Computed values

compound  symmetry  functional  result
Ca₂Rh₄ZnSb₃  P4̄m2  r²SCAN  average volume of calcium atoms by Bader partitioning 14.1 Å3; average volume of rhodium atoms by Bader partitioning 22.2 Å3; average volume of zinc atoms by Bader partitioning 14.8 Å3; average volume of antimony atoms by Bader partitioning 23.5 Å3
Mg₈Pt₂Sn  C2/m  r²SCAN  plasma frequency 5.02 eV; rms band velocity at the Fermi level 7.81 ×10⁵ m/s; resistivity–mean free path product (ρλ) 16.0 ×10⁻¹⁶ Ω m²; lowest plasma frequency ωp 4.50 eV; largest intraband plasma frequency 5.51 eV; electrical resistivity times electron mean free path (ρ·λ) for transport along the best axis 13.2 ×10⁻¹⁶ Ω m²
Sc3Co2IrSn3  P-62m  r²SCAN  heat of formation -0.55 eV atom⁻¹
ScMnFeSi₂  I4̄m2  r²SCAN  total magnetic moment per atom 0.84 μB/atom
Na₂Li₃IrO₆  C2/m  HSE06  computed minimum direct band gap 0.69 eV
HfZrIrPd  F4̄3m  r²SCAN  rigidity modulus 25.9 GPa; Young's modulus 74.3 GPa; Poisson ratio 0.43; density ρ 13.2 g/cc; hydrostatic bulk modulus 183 GPa; universal anisotropy factor AU 4.8
Ca₂CrTiO₆  P2₁/c  r²SCAN+U  E_above_hull 23 meV atom⁻¹; density ρ 4.23 g/cc
Y₂Rh₂Ga  C2/c  r²SCAN  EFG tensor eigenvalue Vzz for Y 6.35 ×10²¹ V/m²; quadrupole asymmetry parameter for yttrium 0.87; EFG tensor eigenvalue Vzz for Rh -13.4 ×10²¹ V/m²; quadrupole asymmetry parameter for rhodium 0.98; EFG tensor eigenvalue Vzz for Ga -5.99 ×10²¹ V/m²; quadrupole asymmetry parameter for gallium 0.12